* cubic perovskite BZO: r2SCAN bulk modulus B 164 GPa
* AlIn4N3As2 (Cm): PET-OMAD-S (machine-learned potential) bulk modulus B 95 GPa
* PbSnInMg (P4mm): PBEsol bulk modulus B 46 GPa
* IrCr3 (Pm-3m): PBEsol bulk modulus B 302 GPa
* Al2In3P4As (Imm2): PBEsol bulk modulus B 72 GPa
* Ga4BAs4Sb (R3m): PET-MAD-S 1.6 (machine-learned potential) bulk modulus B 68 GPa
* Ga2Fe5Cr (I4/mmm): PBEsol bulk modulus B 223 GPa
* Lu5InN6 (C2/m): PBEsol bulk modulus B 183 GPa
* InFeRh4Al2 (P4/mmm): r2SCAN (remark: not the ground state) bulk modulus B 202 GPa
* C23H12F3NO6Se4 (P-1): rVV10 bulk modulus B 14 GPa
* Co9InSn2 (P4/mmm): PET-OMat-S (machine-learned potential) bulk modulus B 146 GPa
* NiCoFeV (Pmmm): MACE-MPA-0 (machine-learned potential) bulk modulus B 213 GPa